Compound & Space group & Case & Functional & Remark & Result \\
\hline
intermetallic Y4PdZn & F-43m, No. 216 & (511) face & r2SCAN & - & E_surf 1.2 J/m^2 \\
lanthanum indium oxide (La3In5O12) & Ia-3d, No. 230 & - & r²SCAN0 & without LO-TO splitting & highest-frequency Γ mode without LO–TO splitting 689 cm⁻¹ \\
Si2Se & Cmcm, No. 63 & - & r²SCAN+D4 & - & average volume per atom 23 Å³ per atom \\
intermetallic UNi4Al & F-43m, No. 216 & - & LDA & - & D_calc 10.89 g/cm3; N(E_F) 1.06 per eV per atom \\
MgHg2Te3 & Imm2 & temperature: 300 & r2SCAN & - & phonon thermal conductivity κ_ph in the direction where it is highest, from the Boltzmann equation with r2SCAN at 300 K 0.89 W m⁻¹ K⁻¹; mean κ_lat at 300 K with no phonon–isotope scattering (r2SCAN phonon BTE) 0.75 W m⁻¹ K⁻¹; relative weight of four-phonon processes in the scattering of heat-conducting phonons at 300 K (r2SCAN Boltzmann transport) 32.5 %; r2SCAN BTE mean free path Λ_50 at 50% thermal conductivity accumulation at 300 K 44.3 nm; κ_ph,a (300 K, r2SCAN BTE) 0.89 W m⁻¹ K⁻¹; r2SCAN lattice thermal conductivity κ_L in the b direction at 300 K from the phonon Boltzmann equation 0.58 W m⁻¹ K⁻¹ \\
calcium uranium oxide (Ca3UO6) & R-3, No. 148 & - & r2SCAN & - & κ_ph,a (300 K, r2SCAN BTE) 6.29 W m⁻¹ K⁻¹; r2SCAN lattice thermal conductivity κ_L in the b direction at 300 K from the phonon Boltzmann equation 6.29 W m⁻¹ K⁻¹; κ_L along c at 300 K (r2SCAN-BTE) 6.00 W m⁻¹ K⁻¹; r2SCAN BTE mean free path Λ_50 at 50% thermal conductivity accumulation at 300 K 55.1 nm; mean κ_lat at 300 K with no phonon–isotope scattering (r2SCAN phonon BTE) 6.21 W m⁻¹ K⁻¹; relative weight of four-phonon processes in the scattering of heat-conducting phonons at 300 K (r2SCAN Boltzmann transport) 3.0 % \\
mercury cadmium selenide (HgCd4Se5) & R3m, No. 160 & - & r²SCAN+rVV10 & - & κ_ph,a (300 K, r2SCAN BTE) 1.52 W m⁻¹ K⁻¹; r2SCAN lattice thermal conductivity κ_L in the b direction at 300 K from the phonon Boltzmann equation 1.52 W m⁻¹ K⁻¹; κ_L along c at 300 K (r2SCAN-BTE) 0.84 W m⁻¹ K⁻¹; r2SCAN BTE mean free path Λ_50 at 50% thermal conductivity accumulation at 300 K 13.0 nm; mean κ_lat at 300 K with no phonon–isotope scattering (r2SCAN phonon BTE) 1.31 W m⁻¹ K⁻¹; relative weight of four-phonon processes in the scattering of heat-conducting phonons at 300 K (r2SCAN Boltzmann transport) 40.9 % \\
Ti6InBi & Amm2 & - & r2SCAN & - & maximum local moment m_max 1.04 Bohr magnetons; magnetization 0.00 T; magnitude of the spin polarization at the Fermi level 0.00 %; energy by which FM order is favored over the best competing order -48 meV per magnetic atom \\
Cd4ZnS5 & Cmc21 & - & r2SCAN & - & B_0 63 GPa \\
intermetallic LaRhSn & P-62m, No. 189 & - & r2SCAN & - & net magnetic moment μ 0.0 μB/atom \\
intermetallic TiCuSn & P63mc, No. 186 & - & r²SCAN+rVV10 & - & E_p,mid/E_p,max of the three principal plasma energies 0.45; solar absorption efficiency of a flat surface 51 %; visible light transmittance of a film 10 nm thick 31 %; −Re(ε)/Im(ε) at a wavelength of 633 nm 0.00; spectral reflectance at 633 nm 45 %; polarised reflectance contrast ΔR at 633 nm 5 points \\
intermetallic Tm13In2 & C2/m, No. 12 & - & r²SCAN+rVV10 & 4f levels left out & computed bandgap energy 0.0 eV \\
Ag2ZnSiTe4 & I-4 & - & r²SCAN+rVV10 & - & net magnetic moment μ 0.0 μB/atom \\
palladium copper antimonide (Pd12Cu6Sb) & R-3, No. 148 & - & r²SCAN+rVV10 & - & B_0 182 GPa \\
lanthanum gallium selenide (LaGaSe2) & Pm, No. 6 & - & phonons at Γ and the response to a field (r²SCAN) & - & static dielectric constant used in AMSET 21.2; effective phonon energy for polar optical scattering 23 meV \\
gold antimonide (AuSb2) & Pa-3, No. 205 & - & Meep, on r²SCAN & - & wire-grid polarizer extinction ratio at 193 nm 10.7 dB; transmittance of the wire-grid polariser at a wavelength of 193 nm 26 % \\